{"compound": "tetragonal PtRhSr2Si2", "space_group": "P-4m2, no. 115", "method": "AM05", "average DOS within approximately ±0.2 eV of the Fermi level [states/eV per atom]": 0.417}